DFT results

compound & system & theory & remark & ¹⁷O quadrupole coupling C_Q (eQV_zz/h) [MHz] \\
\hline
amorphous InGaZnO4 with a low mass density of 4.75 g cm⁻³ & O atom (bonded to 3 In; 3.19 Å from the defect) at an O vacancy holding one H (charge +1; as H on metal; the missing O was bonded to 2 In and 1 Ga; nearest metals Ga at 1.8 Å, In at 2.3 Å, In at 2.7 Å, Zn at 3.2 Å and In at 3.5 Å) & LAK on r²SCAN geometries & such values missed their lab check; a learned potential made the glass & 3.71 \\
a-InGaZnO (In:Ga:Zn = 1:1:4) & O atom (bonded to 4 Zn; 2.94 Å from the defect) at interstitial H (charge -1; as a hydroxyl; nearest metals Ga at 2.4 Å, Zn at 2.5 Å, Zn at 2.6 Å, Ga at 2.8 Å and Ga at 3.0 Å) & HSE06 on r²SCAN geometries & such values missed their lab check; a learned potential made the glass; it may ionize in a larger cell; metals trap two of the electrons, and in HSE06 such forms are almost never as stable as charge +1 & -2.63 \\